At the r²SCAN level, O_i in a melt-quenched a-InGaZnO4 model, dT/dt = -3 K/ps during the quench (at a site where it rests at charge 0 as a peroxide ion, with O bonded to Zn at 2.08 Å, Ga at 2.20 Å, Zn at 2.21 Å, and O bonded to Ga at 1.93 Å, In at 2.20 Å) (remark: a learned potential made the glass; not checked against measurements, and a related check on crystals missed; a single hole may be bound too weakly; one site in one model) shows a (0/−1) level's depth below the conduction band minimum of 0.74 eV, a (−1/−2) level's depth below the conduction band minimum of 0.44 eV, a (0/−1) level relative to the valence band maximum of 0.61 eV and a (−1/−2) level relative to the valence band maximum of 0.91 eV.
At the r2SCAN+rVV10 level, the reaction [C11H19O2]* + Hf(NMe2)4 → NMe2* + [C11H19O2]Hf(NMe2)3 (Hf(NMe2)4 = tetrakis(dimethylamido)hafnium) at a full inhibitor layer of 2,2,6,6-tetramethyl-3,5-heptanedione (enol) (bound by Hthd + OH* → C11H19O2* + H2O; 1.4 per nm²) on amorphous SiO2 film surface with an areal OH density of 4.1/nm² (supercell area of 1.45 nm²) (remark: one patch of a glass that a learned potential made; the reference layer relaxed to a lower form; the slab has a lower form) shows a reacting Hf-O distance at the transition state of 3.59 angstrom, a reacting N-Si distance at the transition state of 2.69 angstrom, a reacting Hf-N distance at the transition state of 2.29 angstrom and a reacting O-Si distance at the transition state of 1.66 angstrom.